{"compound": "the Ta-terminated rock-salt TaN(111) / bcc W(110) junction", "system": "listed from the bottom up, matched at 5:6 surface cells, strained by up to 1%, each crystal's close-packed rows turned from the last one's by 19°", "method": "DFT (PBEsol)", "remark": "the same calculation in r2SCAN missed its lab check; an idealized interface", "work of adhesion (WoA) at the bottom TaN/top W interface [J m⁻²]": 5.65}
{"compound": "cubic TiN", "space_group": "Fm-3m, no. 225", "system": "self-supporting film (orientation (111), thickness 0.37 nm), 3 atomic layers, both faces Ti-terminated, 300 K, current along [10-1]", "method": "DFT (r2SCAN)", "remark": "not checked against measurements; magnetic here, unlike the bulk, perhaps spuriously", "conductance per unit width in the ballistic limit (Fermi energy shifted by -0.2 eV) [G₀/nm]": 3.11, "conductance per unit width in the ballistic limit (Fermi energy shifted by -0.1 eV) [G₀/nm]": 5.06, "conductance per unit width in the ballistic limit (Fermi energy shifted by +0.1 eV) [G₀/nm]": 4.88, "conductance per unit width in the ballistic limit (Fermi energy shifted by +0.2 eV) [G₀/nm]": 5.57}
{"compound": "monoclinic InGaZnO₄", "space_group": "P2/m, no. 10", "system": "In-site vacancy complexed with a substitutional N impurity at the O site, Ga and Zn ordered in rows, charge +4, C1 symmetry, local vibrational mode: the 3rd highest of 5, mainly a stretch of O-N", "method": "DFT (r2SCAN)", "remark": "its lab check passed, but had no case like this; the structure may be metastable in r2SCAN", "Δω_harm (¹⁴N → ¹⁵N at the defect N) [cm^-1]": -5.7}
{"compound": "gaseous Ta(NH2)2", "system": "name: diamidotantalum", "method": "r2SCAN-D4//ωB97X-D3(BJ)", "remark": "not checked against measurements; a ground state's spin is unsure", "adiabatic ionization energy (AIE) [eV]": 6.21}
{"compound": "non-crystalline HfO₂ carrying 6.7 OH per nm² of surface", "system": "surface O atom (bonded to 2 H and Hf; donating 2 H bonds to O; 3.0 Å below the adsorbate-free surface's top heavy atom) beside intact adsorbed hexafluoroacetylacetone (enol), coverage 0.84 per nm²", "method": "HSE06 ΔSCF on r2SCAN+rVV10 geometries", "remark": "its lab check passed, but had no case like this; one small patch, and a learned potential made the glass; at best metastable, as a reacted form is lower; a bond of the surface opens", "O 1s binding energy (referenced to the vacuum level of the adsorbate-free surface, calibrated to one measured line) [eV]": 537.36, "EB(O 1s) − EB(substrate O 1s) [eV]": 3.01}
{"compound": "reaction in which H₂O₂ oxidizes the Si–Ge bond of Si(OSiH₃)(GeH₃)₂-GeH₃, a molecular model of SiGe underneath its native oxide, in water", "system": "3 further explicit waters, etchant at 1 mol/L, multistep oxidation", "method": "LC-ωPBE-D3(BJ)/SMD//B3LYP-D4", "remark": "this method missed its lab check", "ΔG of the reactant complex vs. separated reactants (25 °C) [kJ/mol]": 29.9, "ΔGIM relative to the sum of the isolated reactants (adduct intermediate, T = 25 °C) [kJ/mol]": 88.5, "Gibbs energy of the second transition state relative to the separated reactants (Ge-O forms, Si-Ge breaks, O-O breaks and 2 H transfers, 25 °C) [kJ/mol]": 121.9, "relative Gibbs energy of the post-reaction complex (25 °C, separated reactants as zero) [kJ/mol]": -418.3}
{"compound": "triclinic ordered Hf₀.₅Zr₀.₅O₂", "space_group": "P-1, no. 2", "system": "C in an interstitial position, an ordered alloy", "method": "hybrid DFT (HSE06)", "remark": "a lower state may be missing; a charge may not be stable; this method missed its lab check on levels", "zero-phonon line (ZPL) for hole capture at q = +1 [eV]": 3.61, "relaxation energy for hole capture in charge state +1 [eV]": 1.70, "mean energy of the phonons coupled to hole capture by a centre of charge +1 [meV]": 84, "lower bound on the electron–phonon coupling strength (Huang–Rhys S) for hole capture at defect charge +1": 20.3, "classical barrier for nonradiative hole capture in charge state +1 [eV]": 0.54, "PL band maximum ħω_max for radiative capture of a VBM hole in charge state +1 [eV]": 1.91}
{"compound": "wurtzite AlN", "system": "substitutional O impurity at the N site complexed with a substitutional C impurity at the N site, charge 0, atom: C with 4 Al at 1.88 to 1.90 Å, part of the defect", "method": "PBEsol ΔSCF on r2SCAN geometries", "remark": "such values missed their lab check", "C 1s XPS chemical shift vs. C on the N site (q = -1) [eV]": 0.62}
{"compound": "non-crystalline SiO₂ with 4.1 surface OH groups per square nanometer", "system": "MoO2Cl2 adsorbed on a full inhibitor layer of butyltrihydroxysilane (bound by Si(nBu)(OH)3 + H* → SiC4H11O2* + H2O; 2.8 per nm²), 1.45 nm² cell", "method": "transition-state theory on ωB97M-V//r2SCAN+rVV10", "remark": "not checked against measurements; one patch of a glass that a learned potential made; the slab has a lower form; with estimated vibrations", "Arrhenius Ea for molecular desorption at 400 °C [eV]": 1.05, "log10 of the molecular desorption rate constant in s⁻¹ at 250 °C": 7.9, "log10 of the molecular desorption rate constant in s⁻¹ at 400 °C": 10.2, "log10 of the molecular desorption rate constant in s⁻¹ at 550 °C": 11.6}
{"compound": "non-crystalline TiO₂ with 4.1 surface OH groups per square nanometer", "system": "reaction [C4H9O3P]H* + MoCl5 → [C4H9O3P]MoCl4* + HCl at a full inhibitor layer of butylphosphonic acid (bound by BuPO3H2 + OH* → PC4H10O3* + H2O; 3.4 per nm²), 1.46 nm² cell", "method": "rev-vdW-DF2//r2SCAN+rVV10", "remark": "not checked against measurements; one patch of a glass that a learned potential made", "reaction energy from the separated reactants to the separated products [eV]": 0.32}
{"compound": "the Σ3 (111)[1-10] symmetric tilt grain boundary in fcc Au", "method": "DFT (PBEsol)", "remark": "not checked against measurements", "work of separation of the interface [J m⁻²]": 1.99}
{"compound": "gas-phase reaction Al(EtCp)(CH3)2 → Al(EtCp) + C2H6", "method": "CCSD(T)//PBE0-D3(BJ)", "remark": "not checked against measurements", "heat of reaction, ΔH, at 298 K [kJ/mol]": 48.3}
{"compound": "isolated Sb⁰–Hf⁰ atom pair", "system": "lowest electronic state found, spin-unrestricted", "method": "scalar-relativistic r2SCAN", "twice the total spin projection (2S_z) at 2 Å": 1, "twice the total spin projection (2S_z) at 2.2 Å": 1, "twice the total spin projection (2S_z) at 2.4 Å": 1}
{"compound": "Rh vacancy on Si-terminated B20 RhSi(111)", "system": "ideal cut, lowest-energy termination", "method": "PBEsol + transition-state theory with r2SCAN vibrations", "remark": "the same calculation in r2SCAN missed its lab check on pure metals' adatoms; a lower path may exist; this ideal face wouldn't be stable in equilibrium", "log10 of the single-defect diffusivity in cm² s⁻¹ at 300 °C": -20.8, "decimal logarithm of the thickness-weighted surface mass diffusivity δD in cm³/s at 100 °C in the stoichiometric crystal": -61.5, "decimal logarithm of the thickness-weighted surface mass diffusivity δD in cm³/s at 300 °C in the stoichiometric crystal": -42.3, "decimal logarithm of the thickness-weighted surface mass diffusivity δD in cm³/s at 400 °C in the stoichiometric crystal": -37.0}
{"compound": "CH3 on N's site in free-standing monolayer h-BN", "method": "r2SCAN+rVV10", "remark": "the same atoms are lower as another defect; depends on the cell's size; not checked against measurements", "formation energy when neutral (from graphite, H2 gas and N2 gas) [eV]": 3.48}
{"compound": "polar orthorhombic (Pca21) Hf₀.₂₅Zr₀.₇₅O₂ with Ge on 3.12% of the cation sites", "system": "stress-free, one quasi-random Zr24Hf7GeO64 cell", "method": "DFT (LDA)", "remark": "not checked against measurements", "arithmetic mean of the Voigt and Reuss bulk moduli [GPa]": 221, "polycrystalline shear modulus in the Hill approximation [GPa]": 108}